First-principles data

ordered In0.8Al0.2Sb(010) surface (#8), 9.1 Å thick film
functional: DFT-r2SCAN
average nearest-neighbor distance ⟨d_NN⟩: 2.762 Å
slab thickness between the outermost nuclei: 7.587 Å
min. internuclear distance: 2.652 Å